DFT results

With r2SCAN, we obtain for rhombohedral K2Mo3S4 [R-3, no. 148] a formation energy per atom of -1.0 eV/atom.
With r2SCAN, we obtain for Hf3SnO8 [P2] a modulus of rigidity of 82 GPa and a Young's modulus of 216 GPa.
Calculations on monoclinic Ru2GaAs [P2_1, no. 4] with r2SCAN yield a modulus of rigidity of 82 GPa and a Young's modulus of 213 GPa.
In the lab, InF3 (R-3c) shows a formation enthalpy of -1189.9 kJ/mol (298 K). With r²SCAN+rVV10, we obtain for orthorhombic indium trifluoride [Pnma, no. 62] a formation energy per atom of -2.8 eV/atom.
Calculations on a tetragonal Ta2Ru4SnGe(103) slab [I4_1/amd, no. 141] with r2SCAN yield a work function Φ of 4.0 eV.
Calculations on trigonal Ni8Ge8Te7SeO48 [P312, no. 149] with r²SCAN+U yield a computed Eg (with SOC) of 2.82 eV.
With HSE06, we obtain for B4AsP3 [Pmn21] a computed direct band gap of 1.84 eV and a computed Eg (with SOC) of 1.66 eV.
Calculations on a hexagonal LiSnP(0001) slab [P6_3mc, no. 186] with r²SCAN+rVV10 (remark: may be polar) yield a surface energy σ of 0.6 J/m².
With HSE06, we obtain for YMnTiO4F [Pnma] an atomic volume of 13 A^3/atom.
Calculations on Ba2CaB6O12 [R-3] with r2SCAN yield a formation energy per atom of -2.9 eV/atom.
With r²SCAN+rVV10, we obtain for an orthorhombic KAgSnTe2(102) slab [Pnma, no. 62] (remark: may be polar) a surface energy σ of 0.3 J/m².
With r2SCAN, we obtain for tetragonal Fe5Al8 [I4/m, no. 87] a largest site-resolved magnetic moment of 2.55 μ_B, a saturation magnetic polarisation Js of 0.00 T, an absolute value of the spin polarization at EF of 0.00 % and a FM stabilisation energy against the most favourable competing order of -20 meV per magnetic atom.
Calculations on an orthorhombic Ta3Be2Si(130) slab [Cmcm, no. 63] with LDA yield a surface energy σ of 3.3 J/m².
Calculations on orthorhombic AgAlTeS [I2_12_12_1, no. 24] with r²SCAN+rVV10 yield an atomic volume of 25 A^3/atom.
With HSE06, we obtain for orthorhombic BaTm2Te4 [Pnma, no. 62] (remark: 4f levels left out) a computed E_gap of 1.3 eV.
Calculations on rhombohedral Mg2Ti3Pt23 [R-3m, no. 166] with r2SCAN yield a modulus of rigidity of 87 GPa and a Young's modulus of 234 GPa.
Calculations on a H interstitial in tetragonal MgCdSn2As4 [I-4, no. 82] with r²SCAN+rVV10, against HSE06's band edges yield a formation energy of interstitial H⁺ with the Fermi level at the valence band maximum of 0.87 eV.
With r2SCAN, we obtain for triclinic Sr6Te2O13 [P1, no. 1] an incompressibility of 88 GPa.
Calculations on a rhombohedral YAgO2(01-12) slab [R-3m, no. 166] (against: InP) with band alignment (HSE06, as a correction to r²SCAN) yield an E_CBM − E_CBM(InP) at the HSE06 level of 2.07 eV, a hole barrier height Φh from InP (HSE06) of 0.40 eV and a barrier height min(Φe, Φh) from InP at the HSE06 level of 0.40 eV.
With HSE06, as a correction to r²SCAN+rVV10, we obtain for the (10-14) surface of SrHf(BO3)2 [R-3c] an IP (HSE06) of 8.64 eV and an electron affinity (EA) from the HSE06 hybrid functional of 1.46 eV.
With r²SCAN+D4, we obtain for tetragonal K2HgO2 [I4/mmm, no. 139] a modulus of rigidity of 16 GPa and a Young's modulus of 42 GPa.
Calculations on Y4SiTe4 [I4/m] with r2SCAN yield a modulus of rigidity of 28 GPa and a Young's modulus of 68 GPa.
With HSE06, we obtain for hexagonal InGaTeSe [P6_3mc, no. 186] a computed E_gap of 1.1 eV.
Calculations on a monoclinic Hf5Zr2N2(010) slab [C2/m, no. 12] with r2SCAN yield a work function Φ of 3.4 eV.
Calculations on a neutral Cd vacancy defect in triclinic Cs4Cd6S9 [P-1, no. 2] with r2SCAN yield a vacancy-induced change in total magnetic moment of 0.00 μ_B.
With r²SCANh, we obtain for triclinic Ti4Sn14IrNbO40 [P-1, no. 2] an atomic volume of 12 A^3/atom.
Calculations on a tetragonal NaCrAs(001) slab [P4/nmm, no. 129] with r²SCAN+rVV10 yield a work function Φ of 2.4 eV.
With r2SCAN, we obtain for a triclinic Co3NiSi4(010) slab [P1, no. 1] (ISPIN = 1) a surface energy σ of 1.6 J/m².
With r²SCAN+U, we obtain for triclinic Co15Cr(TeO3)8F16 [P1, no. 1] a ρ of 5.43 g cm⁻³.
With the study of a defect in HSE06 (with r²SCAN's lattice and size correction), we obtain for a H interstitial in cubic LiBeSb [F-43m, no. 216] a donor level below the CBM (HSE06) of 1.31 eV, a HSE06 acceptor ionisation energy of the defect, measured from the top of the valence band of 0.22 eV, a HSE06 trap depth of the deepest defect level, relative to the nearest band edge of 0.22 eV and a HSE06 defect formation energy of interstitial hydrogen in the +1 charge state (Fermi level at the VBM, H2 gas reservoir) of 1.89 eV.
Calculations on the (0001) surface of K2TeO3 [P-3] (against: Si) with band alignment (HSE06, as a correction to r²SCAN+rVV10) (remark: about 0.6 eV less on a face of like energy) yield an electron barrier height Φe from Si at the most stable surface calculated with HSE06 of 4.43 eV.
With r2SCAN, we obtain for monoclinic Ge5SeS4 [Cm, no. 8] a formation energy per atom of -0.2 eV/atom.